Calculated properties

Task: estimate the r²SCAN result for TaMnP (space group P-62m).
Answer: σ_abs/V for a small spherical nanoparticle in water at λ = 400–700 nm 12 μm²/μm³ and σ_abs/V for a small spherical nanoparticle in water at λ = 700–1350 nm 4.1 μm²/μm³

Q: What does r²SCAN give for intermetallic Ti3Pd2Zn2 (space group R-3m)?
A: The ΔHf is -0.40 eV per atom.